Simulation summary

RPBE//rev-vdW-DF2 gives the elementary step CH₃CH₂CH₂CH₂* → CH₃CH₂CH₂CH* + H* on the Si-terminated ZrSi₂(021) surface, axes c < a < b an activation barrier from the adsorbed reactant of 1.06 eV.

ωB97M-V/SMD//B3LYP-D4 with no outer waters gives the aqueous conversion of [Zr(C3H2O4)(OH)(H2O)4]⁺ (distorted pentagonal bipyramidal, singlet, ligand bound by 2 carboxyl O) to [Zr(C3H2O4)(OH)(H2O)3]⁺ (octahedral, singlet, ligand bound by 2 carboxyl O) (balanced by liquid water; ligand, in any protonation state: malonate) (remark: not checked against measurements) a standard Gibbs energy change at 25 °C of 11.2 kJ/mol.

hybrid DFT (HSE06) predicts that a La–Ta defect pair (La_Hf–Ta_Hf) in ferroelectric orthorhombic hafnium dioxide (charge -3, spin 1/2, about C1 symmetry, nucleus: Hf with 7 O at 2.05 to 2.20 Å, 3.44 Å from the atom with the most spin) (remark: hardly checked against measurements for such a metal; the electron may be partly the host's own; the isotropic part lacks core polarization) has a principal ¹⁷⁷Hf hyperfine value (smallest in size) of 29.3 MHz, a principal ¹⁷⁷Hf hyperfine value (middle in size) of 30.6 MHz and a principal ¹⁷⁷Hf hyperfine value (largest in size) of 31.9 MHz.

TASK gives a Si vacancy with added 3 H near the interface of nitrided SiO2 on 4H-SiC(11-20) (2.2 Å deep in the 4H-SiC, measured from interface 1) (remark: one site in one model; one charge is only metastable; the same calculation in HSE06 missed its lab check) a transition level above valence band of 4H-SiC (+1/0) of -0.11 eV.

PBEsol + harmonic transition-state theory on rescaled r2SCAN geometries and vibrations gives F migration by the interstitial mechanism in NbN (space group P-6m2) (in the slowest direction, within the (001) plane) (remark: not checked against measurements) a log10 of the diffusivity in m²/s (100 °C) of -59.0, a log10 of the diffusivity in m²/s (400 °C) of -35.2, a log10 of the diffusivity in m²/s (800 °C) of -24.2, an activation energy of diffusion (Arrhenius slope at 400 °C) of 3.95 eV and a log10 of the diffusion prefactor D0 in m²/s (400 °C) of -5.7.

r2SCAN+rVV10//rev-vdW-DF2 gives solid Mg(C5Me5)(C2H12B2N)(thf) (C2H12B2N has SMILES [BH3-][N+]([BH3-])(C)C) (P21/c phase, molecular solid, 4 formula units in each primitive cell) (remark: the same calculation in rev-vdW-DF2 missed its lab check on differences between like compounds; melting and decomposition are ignored) a log10 of the vapor pressure in Pa (25 °C) of -5.6, a log10 of the vapor pressure in Pa (125 °C) of 0.2, a log10 of the vapor pressure in Pa (175 °C) of 2.2, a log10 of the vapor pressure in Pa (225 °C) of 3.7 and a sublimation temperature at a vapor pressure of 1 Torr of 447 K.

rev-vdW-DF2//r2SCAN+rVV10 predicts that a neutral Pb atom on Si's site in hydrogen-covered silicon (001)-2×1 surface with its in-plane lattice parameter changed by −1.5% (lateral cell area of 2.29 nm²) (remark: r2SCAN+rVV10 missed its lab check) has a segregation energy from the ninth atomic layer to the top atomic layer (negative if favourable) of -0.25 eV, a segregation energy from the ninth atomic layer to the second atomic layer (negative if favourable) of -0.29 eV, a segregation energy from the ninth atomic layer to the third atomic layer (between the dimer rows) (negative if favourable) of -0.29 eV, a segregation energy from the ninth atomic layer to the third atomic layer (under a dimer row) (negative if favourable) of 0.01 eV, a segregation energy from the ninth atomic layer to the fourth atomic layer (between the dimer rows) (negative if favourable) of -0.25 eV and a segregation energy from the ninth atomic layer to the fourth atomic layer (under a dimer row) (negative if favourable) of 0.17 eV.

LAK on r2SCAN geometries gives a Ga atom (neighbours O at 1.79, 1.84 and 1.91 Å; H at 1.61 Å; nearest metal Ga at 2.82 Å; 1.61 Å from the defect) at an O vacancy holding one H (charge +1; as H on metal; the missing O was bonded to 1 In and 2 Ga; nearest metals Ga at 1.9 Å, In at 2.1 Å, Ga at 2.4 Å, Zn at 2.8 Å and In at 3.6 Å) in amorphous 1:2:1 indium-gallium-zinc oxide (remark: such values missed their lab check; a learned potential made the glass) a quadrupole coupling C_Q of ⁷¹Ga of 20.0 MHz and a field-gradient asymmetry η of 0.78.

r2SCAN ΔSCF on r2SCAN+rVV10 geometries predicts that a C atom (in C2H5Al; bonded to 3 H and C) of the adsorbed product of the step O-H* + O-AlEt2* → (O)2AlEt* + C2H6 (earlier: AlEt3 monomer binds at O-H and loses Et as C2H6) on hydroxylated h-La₂O₃(0001) with 10.0 OH nm⁻² (areal coverage of 0.83 per square nanometer) (remark: not checked against measurements; one of several forms of this termination; the surface is metastable, as it has a lower form; the product may have lower forms) has an initial-state part of the C 1s shift (relative to C bonded to 3 H and C in gaseous AlEt3) of -0.81 eV.

HSE06 + transition-state theory with a kT/h prefactor gives an N vacancy near the interface of SiO₂ on the polar faces of Al₀.₂₅Ga₀.₇₅N (0.7 Å into the Al0.25Ga0.75N from interface 2, the N face, (000-1), of Al0.25Ga0.75N against SiO2, total charge +2, reaction: H in the N vacancy → the vacancy + H on a nearby anion) (remark: one path at one site in one model; may include a change elsewhere in the stack; not checked against measurements) a log10 of the zero-point-corrected forward rate per second (at 125 °C) of -5.7 and a log10 of the zero-point-corrected forward rate per second (at 400 °C) of 2.2.

hybrid DFT (HSE06) predicts that missing O atom with 2 F atoms added, near the boundary of monoclinic HfO₂(001) on amorphous SiO₂ (6.2 Å deep in a-SiO₂, measured from interface 1) (remark: one site in one model; includes a wider rearrangement of the stack; not checked against measurements) has a passivation reaction energy (negative if exothermic) exchanging atoms with F2 molecules (Fermi level at mid-gap of monoclinic HfO2) of -6.89 eV and a passivation reaction energy (negative if exothermic) from 2 HF, releasing H2 (Fermi level at mid-gap of monoclinic HfO2) of -1.08 eV.

HSE06 on r2SCAN geometries gives a Zn atom (bonded to 4 O at 1.90 to 2.05 Å) in a-In-Zn-O (cation ratio In:Zn = 2:1) (pristine, quenched model 7) (remark: such values missed their lab check; a learned potential made the glass) a quadrupole coupling C_Q of ⁶⁷Zn of 34.4 MHz.

RPBE//r2SCAN+rVV10 predicts that the reaction PH2* → PH* + H* (decomposition of an adsorbed fragment; the group's H moves to a surface C atom that is bonded to its site) at the two atoms of one dimer (C-PH2 and bare C) on diamond(001) (2×1), H-covered apart from the site (lateral cell area of 1.01 nm²) (remark: r2SCAN+rVV10 missed its lab check on barriers) has an activation barrier of 0.59 eV and a reverse barrier of 1.59 eV.

ωB97X-D3(BJ) predicts that the reactant complex of the gas-phase reaction Ru(cyclo[CHCHCHCHN])(EtCp) + Si(OH)3(Si(OH)3) → Ru(cyclo[CHCHCHCHN])(Si(OH)3) + Si(OH)3(cyclo[C(CH2CH3)CHCHCHCH]) (singlet; second reactant: a molecular model of an oxygen vacancy, which is an Si-Si bond; surface modeled: silica) has a Ru-C distance (bond that the reaction breaks) of 2.15 Å, a Ru-C Mayer bond order (bond that the reaction breaks) of 2.55, a Si-Si distance (bond that the reaction breaks) of 2.33 Å, a Si-Si Mayer bond order (bond that the reaction breaks) of 0.88, a Ru-Si distance (bond that the reaction forms) of 4.58 Å and a Ru-Si Mayer bond order (bond that the reaction forms) of 0.00.

DFT-PBEsol predicts that tetragonal (P42/nmc) Hf0.5Zr0.5O2 with Al on 12.5% of the cation sites and compensating vacancies on 3.12% of the O sites (clamped to the polar phase's (111) plane at +2% biaxial strain, in its own lowest orientation, one quasi-random Hf14Zr14Al4O62 cell) (remark: the same calculation in r2SCAN+rVV10 missed its lab check; the tetragonal cell is distorted, and is tetragonal only on average) has an energy relative to the monoclinic film of -22.4 meV per formula unit.

transition-state theory with Eckart tunneling on ωB97M-V//ωB97X-D3(BJ) predicts that the gas-phase ligand exchange Rh(C2H4)2(acac) + SiH2Cl2 → Rh(C2H4)2Cl + SiH2ClOC(CH3)(CHC(CH3)(O)) (acac: acetylacetonate) (remark: not checked against measurements) has a log10 of the rate constant in cm³ molecule⁻¹ s⁻¹ (100 °C, high-pressure limit) of -23.7, a log10 of the rate constant in cm³ molecule⁻¹ s⁻¹ (200 °C, high-pressure limit) of -22.0, a log10 of the rate constant in cm³ molecule⁻¹ s⁻¹ (300 °C, high-pressure limit) of -20.8 and a log10 of the rate constant in cm³ molecule⁻¹ s⁻¹ (400 °C, high-pressure limit) of -19.9.

r2SCAN with HSE06 band edges gives Hf-site Ag in hafnium zirconate (space group P1̄) (ordered alloy) (remark: such peaks were too low in GaN) an emission peak if radiative (hole capture at charge -3) of 2.04 eV.

B2GP-PLYP-D3(BJ)//ωB97X-D3(BJ) predicts that the gas-phase dissociative electron attachment e⁻ + BCl2(NC4H8) → BCl2 + NC4H8⁻ (ligand: pyrrolidino) (remark: not checked against measurements) has a thermochemical threshold energy at 0 K of 4.86 eV.

hybrid DFT (HSE06) gives an O vacancy holding one H (charge 0; as H on metal; the missing O was bonded to 3 Ga; nearest metals Ga at 1.8 Å, Ga at 2.1 Å, Ga at 2.1 Å, In at 3.2 Å and Ga at 3.4 Å) in a-In-Ga-O (cation ratio In:Ga = 1:5) (remark: not checked against measurements; a learned potential made the glass; it may ionize in a larger cell) an energy relative to the mean of the two neighbouring charge states (positive if this form is never stable) of 0.84 eV.

optB86b-vdW gives a 5-layer stack of BN in Ab Ca Bc Ca Ac stacking (stacking order: bottom → top, anions: uppercase) (remark: not checked against measurements; this method probably binds layers somewhat too strongly) an interlayer binding energy (per interface) of 25.49 meV/Å².

r2SCAN on HSE06 geometries gives Al on Ge's site next to Al on Ge's site in rutile GeO2 (space group P42/mnm) (charge 0, spin 1, about Cs symmetry, nucleus: Ge with 6 O at 1.83 to 1.97 Å, 1.97 Å from the atom with the most spin) a quadrupole coupling eQVzz/h of ⁷³Ge of 18.0 MHz and a net spin on the atom (in its Voronoi cell) of -0.009 electrons.

r2SCAN+rVV10 predicts that the band of the torsion of OH bonded to Hf (one mode per cell) at the reacting site before the step O-H* + O-Hf(OH)3* → (O)2Hf(OH)2* + H2O (earlier: HfCl4 binds at O-H and loses Cl as HCl, then H2O replaces the grafted group's Cl with OH, releasing HCl (three times)) on hydroxylated α-Al₂O₃(0001) with a bridging OH density of 15.3 nm⁻² (A_cell = 1.4 nm²) (remark: such values missed their lab check in r2SCAN+rVV10; less sure, as it couples to atoms that were held) has a harmonic wavenumber of 330 cm-1 and a harmonic wavenumber with D in place of H of 256 cm-1.

B3LYP-D4/C-PCM predicts that the intermediate along the aqueous pathway breaking the Si-O bond of Si(CH₃)(OH)₂-OSiH₃ (cluster model for an organosilicate low-k dielectric) by OH⁻ (1 further explicit water, etchant at 1 mol/L, associative path; at this point: adduct) has a Si-O distance (bond to the leaving group) of 1.809 Å.

DD-PBE0 on HSE06 geometries predicts that vanadium (V, which isn't a vacancy) on Ti's site in rutile TiO2 (space group P42/mnm) (charge 0, spin 1/2, about C2v symmetry, nucleus: O with 2 Ti at 1.90 to 1.98 Å and 1 V at 1.96 Å, 1.96 Å from the atom with the most spin, mean of 4 alike) (remark: its structure isn't quite that of the measured centre) has an isotropic ¹⁷O hyperfine coupling a of 3.48 MHz, an axial ¹⁷O hyperfine coupling b (A∥ = a + 2b) of -3.83 MHz, a quadrupole coupling eQVzz/h of ¹⁷O of -1.83 MHz and a net spin on the atom (in its Voronoi cell) of 0.013 electrons.